First-principles data

According to transition-state theory on optB88-vdW//r2SCAN+rVV10 (no better than guessing on published processes), the initial uptake of Hf(NO3)4 after the inhibitor acetylacetone (enol) (100 Pa; a full layer wherever it stays) on clean tungsten (110) versus OH-terminated amorphous SiO₂ (4.1 OH/nm²) (p_precursor = 10 Pa) (remark: r2SCAN+rVV10 missed its lab check on sticking probabilities; first steps on ideal surfaces, not a film's selectivity; one patch of a glass that a learned potential made; the slab has a lower form; this approach missed its lab check on selectivity; uptake on W(110) may be too high) has a log10 of the uptake rate on W(110) over that on SiO2 (250 °C) of 2.4 and a log10 of the uptake rate on W(110) over that on SiO2 (350 °C) of 3.0.